Computed values

r²SCAN run on Fe₇Ir [I4/mmm, no. 139] finished: field gradient Vzz (Ir) = -0.29 ×10²¹ V/m², field gradient's asymmetry (Ir) = 0.00, quadrupole coupling size (Ir) = 5.63 MHz, highest NQR line (Ir) = 2.81 MHz
r²SCAN run on Pt₆Zn₈Ga [R3̄, no. 148] finished: field gradient Vzz (Pt) = -3.40 ×10²¹ V/m², field gradient's asymmetry (Pt) = 0.99
r²SCAN run on Rb₂IrNb₃O₁₂ [R3̄m, no. 166] finished: field gradient Vzz (Ir) = -15.7 ×10²¹ V/m², field gradient's asymmetry (Ir) = 0.00
r²SCAN run on Tm₃Ir₄Ge₁₃ [Pm3̄n, no. 223] finished: field gradient Vzz (Ir) = 4.36 ×10²¹ V/m², field gradient's asymmetry (Ir) = 0.00, quadrupole coupling size (Ir) = 85.9 MHz, highest NQR line (Ir) = 43.0 MHz
r²SCAN run on AuAl [Pnma] finished: field gradient Vzz (Au) = -15.2 ×10²¹ V/m², field gradient's asymmetry (Au) = 0.28, quadrupole coupling size (Au) = 201 MHz, highest NQR line (Au) = 102 MHz
r²SCAN run on ZrAgAu [Imm2, no. 44] finished: field gradient Vzz (Au) = 4.76 ×10²¹ V/m², field gradient's asymmetry (Au) = 0.80, quadrupole coupling size (Au) = 62.9 MHz, highest NQR line (Au) = 34.6 MHz
r²SCAN run on Sc₄Ru₃Au [P4/mmm, no. 123] finished: field gradient Vzz (Au) = 5.33 ×10²¹ V/m², field gradient's asymmetry (Au) = 0.00, quadrupole coupling size (Au) = 70.4 MHz, highest NQR line (Au) = 35.2 MHz
r²SCAN run on NaHg₆F₁₂ [R3̄, no. 148] finished: field gradient Vzz (Hg) = 5.92 ×10²¹ V/m², field gradient's asymmetry (Hg) = 0.74